Calculated properties

- P2₁/c NdSe₂ (100)/Amm2 BaTiO₃ (100) heterostructure: r²SCAN+rVV10 with HSE06 band edges (remark: 4f levels left out) band offset VBM(NdSe₂) − VBM(BaTiO₃) 1.38 eV, band offset CBM(NdSe₂) − CBM(BaTiO₃) -1.69 eV
- P3̄m1 CaMg₂As₂ (0001)/P3̄m1 La₂O₃ (0001) heterostructure: r²SCAN+rVV10 with HSE06 band edges band offset VBM(CaMg₂As₂) − VBM(La₂O₃) 2.58 eV, band offset CBM(CaMg₂As₂) − CBM(La₂O₃) -0.85 eV
- P-4m2 AlGaAs2(100) [zincblende (110)] on I-42d ZnGeAs2(110): r²SCAN+rVV10 with HSE06 band edges (remark: not checked against measurements) band offset VBM(AlGaAs₂) − VBM(ZnGeAs₂) -0.37 eV, band offset CBM(AlGaAs₂) − CBM(ZnGeAs₂) 0.36 eV
- Si (111) covered by YSi, with W segregation: r²SCAN with HSE06 band edges (remark: this method failed its lab check) φ_Bn 0.38 eV, φ_Bp 0.74 eV
- I4̄2d MgGeAs₂ (110)/I4̄2d CdSnP₂ (110) heterostructure: r²SCAN+rVV10 (remark: not checked against measurements) band offset VBM(MgGeAs₂) − VBM(CdSnP₂) -0.02 eV, band offset CBM(MgGeAs₂) − CBM(CdSnP₂) 0.37 eV
- CuZn (110)/Y₂SiO₅ (001): r²SCAN+rVV10 (remark: this method failed a lab check: a work of adhesion's change between two substrates) W_sep 1.30 J/m², work of adhesion (capped at twice the metal surface energy) 1.30 J/m², equilibrium contact angle 101 deg
- TiAl on O-terminated diamond(111): r²SCAN with HSE06 band edges (remark: this method failed its lab check) φ_Bn 3.34 eV, φ_Bp 1.96 eV
- Fm3̄m LaSe (100)/I4̄2d CdSnAs₂ (100) junction: r²SCAN+rVV10 (remark: this method failed a lab check: work of separation) W_sep 0.95 J/m²
- Hf3Ti on amorphous HfO2: r2SCAN (remark: a learned potential made the glass; this method failed a lab check: effective work function on HfO₂) eWF 3.616 eV
- Mo0.75W0.25S2 on WTeSe: r²SCAN+rVV10 interlayer binding energy 17.70 meV/Å^2, d_interlayer 3.469 angstrom, interfacial dipole shift 0.024 eV
- Pt (001)/Mg₂SiO₄ (100): r²SCAN+rVV10 (remark: this method failed a lab check: a work of adhesion's change between two substrates) W_sep 1.08 J/m², work of adhesion (capped at twice the metal surface energy) 1.08 J/m², equilibrium contact angle 125 deg
- crystalline Ni₃Pd gate on a-HfO₂, with 2 interfacial O atoms per nm²: r²SCAN with HSE06 band edges (remark: a learned potential made the glass; doubtful) φ_Bp 3.02 eV
- P6̄m2 WN (101̄2)/P6₃/mmc MnAs (101̄0) junction: r²SCAN+rVV10 W_sep 3.12 J/m², shortest nearest-neighbor distance across the interface 2.50 angstrom, contact potential difference Φ(WN) − Φ(MnAs) -0.48 eV
- Pm3̄n Nb₃Au (100)/Cmcm HfSi₂ (010) junction: r²SCAN+rVV10 W_sep 4.65 J/m², shortest nearest-neighbor distance across the interface 2.52 angstrom, contact potential difference Φ(Nb₃Au) − Φ(HfSi₂) -0.88 eV
- Ag (111)/MoO₂ (010): r²SCAN+rVV10 W_sep 0.76 J/m², work of adhesion (capped at twice the metal surface energy) 0.76 J/m², equilibrium contact angle 113 deg, vertical distance across the interface 2.18 angstrom
- La on AlAs(001): r²SCAN with HSE06 band edges (remark: this method failed a lab check: a barrier's change between two contacts on one III–V crystal; this method failed a lab check: a barrier's change between two nitrides or other such compounds on Si or Ge) φ_Bn 0.25 eV, φ_Bp 1.75 eV
- GeI₂/PdS₂ heterobilayer: r²SCAN+rVV10 interlayer binding energy 12.35 meV/Å^2, d_interlayer 3.448 angstrom, interfacial dipole shift -0.067 eV
- P6/mmm LaCu₂ (101̄1)/Fm3̄m Ir₂P (100) junction: r²SCAN+rVV10 W_sep 3.98 J/m², shortest nearest-neighbor distance across the interface 2.45 angstrom, contact potential difference Φ(LaCu₂) − Φ(Ir₂P) -2.22 eV
- R3̄m LiPb (112̄0)/Ia3̄ In₂O₃ (110) junction: r²SCAN+rVV10 (remark: this method failed a lab check: work of separation) W_sep 1.78 J/m²
- P4/nmm LaOBr (001)/P6₃/mmc Ti (0001) junction: r²SCAN+rVV10 (remark: an idealized interface; this method failed its lab check) inverse interface capacitance 1/C_i (ions frozen) -3.6 m²/F, excess equivalent oxide thickness Δt_eq at fixed ionic positions -1.3 angstrom
- P6₃/mmc TaS₂ (0001)/Fd3̄m C (111) junction: r²SCAN+rVV10 shortest nearest-neighbor distance across the interface 1.92 angstrom
- Pd (001)/Si₂N₂O (010): r²SCAN+rVV10 (remark: this method failed its lab check) W_sep 2.16 J/m², work of adhesion (capped at twice the metal surface energy) 2.16 J/m², equilibrium contact angle 88 deg
- RuAl(110) on Ti-ended Ti2SC(0001) (211 MAX structure): r²SCAN+rVV10 W_sep 4.65 J/m², work of adhesion (capped at twice the metal surface energy) 4.65 J/m², equilibrium contact angle 44 deg, vertical distance across the interface 2.29 angstrom
- monolayer h-BN on Pb(111): r²SCAN+rVV10 W_ad (unrelaxed) 0.287 J/m², out-of-plane spacing between the 2D layer and the electrode 3.674 angstrom, WF of the contact 3.792 eV, shift of the vacuum level caused by the 2D overlayer -0.371 eV
- F4̄3m CdS (110)/Fm3̄m Rb₂O (111) junction: r²SCAN+rVV10 W_sep 0.32 J/m², shortest nearest-neighbor distance across the interface 3.32 angstrom, interface dipole (ID) 2.63 eV
- a-Mg₀.₈Ba₀.₂O in contact with monolayer WS₂: r²SCAN with hybrid band edges (remark: a learned potential made the glass; this method failed its lab check) conduction band offset (CBO, Mg0.8Ba0.2O relative to WS2) 3.209 eV, valence band offset (VBO, hole barrier) 0.093 eV
- PtSn2 on AlN(0001): r²SCAN with HSE06 band edges (remark: this method failed its lab check) φ_Bn 2.60 eV, φ_Bp 3.01 eV
- amorphous Si0.8Ti0.2O2 on Ge: r2SCAN (remark: a learned potential made the glass; this method failed its lab check) mass density of the insulator 2.360 g/cm3, relative permittivity of the insulating film at optical frequencies 2.444
- Ti (0001)/NaF (001): r²SCAN+rVV10 with HSE06 band edges φ_Bn 1.70 eV
- Pnma ZrPtGe (001)/P6̄m2 MoP (101̄0) junction: r²SCAN+rVV10 W_sep 2.71 J/m², shortest nearest-neighbor distance across the interface 2.36 angstrom, contact potential difference Φ(ZrPtGe) − Φ(MoP) -0.67 eV
- P21/c NdCuS2(001) on P42/nmc ZrO2(101): r²SCAN+rVV10 with HSE06 band edges (remark: 4f levels left out) band offset VBM(NdCuS₂) − VBM(ZrO₂) 2.97 eV, band offset CBM(NdCuS₂) − CBM(ZrO₂) -0.65 eV
- I4̄2d SiO₂ (110)/P6₃/mmc Ru (101̄1) junction: r²SCAN+rVV10 (remark: this method missed its lab check) film material's bulk k-value (static, out-of-plane) 3.75, bulk high-frequency dielectric constant of the film material along the film normal 2.20